{"compound": "polar o-HfO₂ with 6.25% of the cations replaced by Ce", "system": "(111) film, -1% biaxial strain, one Hf₃₀Ce₂O₆₄ SQS, lowest-barrier unconstrained switching path found, 32 f.u.", "method": "r2SCAN+rVV10", "average volume per cation in the transition-state structure [Å³]": 33.48, "theoretical bandgap energy (at the transition state) [eV]": 2.5}